DFT results

## the reaction CCHCH(O)CHCHC* → CCHCHC(O)CHC* + H* on Ru(10-15)
RPBE//rev-vdW-DF2 results
activation barrier from the adsorbed reactant: 0.77 eV